crystal  space group  case  theory  remark  result
PbBaS2  R-3m, rhombohedral  (11-20) face, 8.7 Å film  HSE06@PBE  -  computed lowest direct bandgap 2.840 eV
silver nitrite (AgNO2)  Imm2, orthorhombic  two-dimensional (2D) nanosheet, 1 layer  PBE+D3(BJ)  -  electron affinity χ 5.04 eV
HfSnS2Se2  P3m1  Bi substituting for Sn, 1 in 4  LDA+U  doubtful  net spin magnetic moment per cell 0.414 μ_B; maximum spin magnetic moment on a single atom 0.042 μ_B
ordered In1.5Ga0.5O3  R3, rhombohedral  substitutional Sn impurity at the In site (site 3 of 3), 1 in 12  DFT-PBEsol  -  a 5.395 Å; unit-cell parameter c 14.21 Å; avg. dopant–NN distance (6 neighbors) 2.121 Å; per-atom volume change ΔV/V_0 0.904 %
MoNbS4  Cm, monoclinic  two-dimensional (2D) nanosheet, 2 layers  PBE+D3(BJ)  -  cleaving energy 0.62 J/m²
In2PSb  P3m1  (11-20) surface, 17.8 Å film  DFT (r2SCAN)  -  E_vac − E_VBM 4.73 eV
magnesium acetylide (MgC2)  I4/mmm, tetragonal  substitutional B impurity at the C site, 1 in 16  DFT (LDA)  -  computed HOMO-LUMO gap 0.182 eV
hexagonal-diamond Ge  P63/mmc  (10-10) surface, 3.5 Å film, hydrogen-capped  DFT-PBE  -  electron affinity χ 3.12 eV